{"formula": "Si3As4O12", "sg": "C2", "xc": "r²SCAN+rVV10", "largest Brillouin figure n⁷p²/ρv [10⁻⁹ m² s/kg]": 701.4, "change of the mean refractive index with pressure [10⁻³ per GPa]": 22.34}